First-principles data

Sn₃ZrSe₈ in No. 8, on the lattice of ZrSn3S8 by rev-vdW-DF2 -> electronic DOS in a window of about ±0.4 eV centered on the Fermi energy 0.269 states/eV per atom
Y2HfTiZn12 in P-6m2 by rSCAN -> electronic DOS in a window of about ±0.4 eV centered on the Fermi energy 0.442 states/eV per atom
iron digermanide in No. 123, no spin by MS0 -> electronic DOS in a window of about ±0.4 eV centered on the Fermi energy 0.460 states/eV per atom, energy relative to the ferromagnetically initialized state 48.28 meV per Fe atom
BiAm in No. 166 by HISS -> electronic DOS in a window of about ±0.4 eV centered on the Fermi energy 0.722 states/eV per atom, largest local magnetic moment (spin contribution) 6.586 μB
Cu₄Pd₄La₃ in No. 71, +1.5% uniaxial strain along [100], other dimensions held by DFT-HSE06 -> electronic DOS in a window of about ±0.4 eV centered on the Fermi energy 0.360 states/eV per atom, strain energy Es 1.836 meV/atom, longitudinal stress in uniaxial tension (+) or compression (−) 1.978 GPa
cobalt digermanide in No. 64, +4.5% biaxial strain in the (100) plane, other dimensions held by DFT-r2SCAN -> electronic DOS in a window of about ±0.4 eV centered on the Fermi energy 0.504 states/eV per atom, strain energy Es 53.12 meV/atom, mean in-plane stress σ∥ (positive = tensile) 12.12 GPa
Ta₂HfC in No. 63 by DFT-PBEsol -> electronic DOS in a window of about ±0.4 eV centered on the Fermi energy 0.474 states/eV per atom, energy relative to the Cmmm ordering with 67% unlike pairs 135.0 meV/atom
GaCu₂AuTe₄ in No. 38 by r2SCAN-L -> electronic DOS in a window of about ±0.4 eV centered on the Fermi energy 0.454 states/eV per atom
BaMoWO6 in P-31m by DFT-PBEsol -> electronic DOS in a window of about ±0.4 eV centered on the Fermi energy 0.536 states/eV per atom, largest local magnetic moment (spin contribution) 1.039 μB, ΔE relative to the P312 configuration 27.94 meV/atom
Au₂MnLi in No. 225, spins up-up-down-down by BEEF-vdW -> electronic DOS in a window of about ±0.4 eV centered on the Fermi energy 0.492 states/eV per atom, largest local magnetic moment (spin contribution) 4.057 μB
NbSeS in P-3m1, P-3m1 order with 12% unlike pairs by MS0 -> electronic DOS in a window of about ±0.4 eV centered on the Fermi energy 0.513 states/eV per atom
BiNiV in No. 194 by DFT-PBEsol (remark: not the ground state) -> electronic DOS in a window of about ±0.4 eV centered on the Fermi energy 1.083 states/eV per atom, spin polarisation in the vicinity of the Fermi level 15.90 %, Hill-averaged shear modulus GH 37.78 GPa, Young's modulus (Voigt–Reuss–Hill average) 103.6 GPa, highest Gamma-point phonon wavenumber of the calculated cell 220.9 1/cm, largest local magnetic moment (spin contribution) 1.104 μB
Pd2B in I4/mcm, on the lattice of Co2B by BLYP -> electronic DOS in a window of about ±0.4 eV centered on the Fermi energy 0.330 states/eV per atom
Pd₄CaO₈ in No. 166, on the lattice of CaNi4O8 by DFT (LDA) -> electronic DOS in a window of about ±0.4 eV centered on the Fermi energy 0.835 states/eV per atom
Pb2Si5C5Sn2 in R3m by rMS-RPBEl -> electronic DOS in a window of about ±0.4 eV centered on the Fermi energy 0.230 states/eV per atom
Nb₃Se₄ in No. 176 by DFT-HSE06 -> electronic DOS in a window of about ±0.4 eV centered on the Fermi energy 0.306 states/eV per atom
Pu₂SOF₂ in No. 115, P-4m2 order with 100% unlike pairs by DFT-PBEsol (remark: doubtful) -> electronic DOS in a window of about ±0.4 eV centered on the Fermi energy 1.775 states/eV per atom, spin polarisation in the vicinity of the Fermi level 100 %
Pd₄MgO₈ in No. 166, +2.4% shear strain between [11-20] and [1-100] by MS-PBEl (remark: doubtful: the cells may differ in a second way, such as a distortion that only some of them made, so their differences needn't come from the stated change) -> electronic DOS in a window of about ±0.4 eV centered on the Fermi energy 0.454 states/eV per atom
ordered GeS₀.₂₅Se₁.₅Te₀.₂₅ in No. 156 by DFT (LDA) -> electronic DOS in a window of about ±0.4 eV centered on the Fermi energy 0.372 states/eV per atom
La4AgS7 in C2/m, +2.4% biaxial strain in the (010) plane by OFR2 (remark: doubtful: a missing or small moment may come from starting with too little spin, or none) -> electronic DOS in a window of about ±0.4 eV centered on the Fermi energy 0.066 states/eV per atom
AlZn₂AgLa₄ in No. 12, R-3m order by BEEF-vdW -> electronic DOS in a window of about ±0.4 eV centered on the Fermi energy 0.956 states/eV per atom
Ir₁₀TiTa in No. 47, +1% biaxial strain in the (001) plane by DFT-r2SCAN -> electronic DOS in a window of about ±0.4 eV centered on the Fermi energy 0.724 states/eV per atom, strain energy Es 5.024 meV/atom, mean in-plane stress σ∥ (positive = tensile) 5.490 GPa
CuK₇O₄ in No. 44, on the lattice of K7NaO4 by vdW-DF3-opt2 -> electronic DOS in a window of about ±0.4 eV centered on the Fermi energy 0.409 states/eV per atom
PtTiGe in No. 215 by DFT-PBEsol -> electronic DOS in a window of about ±0.4 eV centered on the Fermi energy 0.585 states/eV per atom, ΔE relative to the F4̄3m configuration 313.0 meV/atom